* Sc(cyclo[CCHCHCHCH]) adsorbed on Al/Sc-terminated Al3Sc(111) precovered with 10.3 N per nm², surface cell area 1.16 nm²: rev-vdW-DF2 (remark: the surface itself rearranges; the layer rearranges into a higher form than its reference, and a lower one may exist; may include a further rebuilding of the surface) adsorption-induced work function change -0.88 eV, wavenumber of the stiffest harmonic adsorbate mode 3123 cm^-1